First-principles data

- orthorhombic CsNaC2 in Pbcm, neutral missing sodium atom, periodic cell with 32 atoms: r2SCAN+D3(BJ) net spin moment of the cell 1 μB, largest spin moment on one atom 0.041 μB
- Hf2ZrVS8 in P2/m, P substituting for S (next to 2 Hf and 1 V), 1 in 16: HISS net spin moment of the cell 1 μB, largest spin moment on one atom 1.122 μB
- Ga4Al3P3As4 in Cm, Hg substituting for Al (next to 2 As and 2 P), 1 in 6: r2SCAN+D4 (remark: doubtful) net spin moment of the cell 0.444 μB, largest spin moment on one atom 0.052 μB
- BaSr2Mn2Si4O14 in C2, neutral Si vacancy (site 2 of 2), 46-atom cell: r2SCAN meta-GGA (remark: doubtful) net spin moment of the cell 12 μB, largest spin moment on one atom 3.390 μB